Calculated properties

An O atom (neighbours Zn at 1.95 Å (which has 4 O), In at 2.07 Å (5 O), In at 2.12 Å (6 O); 2.51 Å from the defect) at interstitial H (charge -1; as H on metal; nearest metals Zn at 1.7 Å, Zn at 1.8 Å, In at 2.2 Å, Zn at 2.5 Å and In at 3.2 Å) in amorphous InGaZnO4 was studied in LAK on r²SCAN geometries (remark: such values missed their lab check; a learned potential made the glass; usually not the lowest form at this charge), where its oxygen-17 quadrupolar coupling C_Q equals 4.78 MHz and its quadrupole asymmetry parameter η equals 0.49.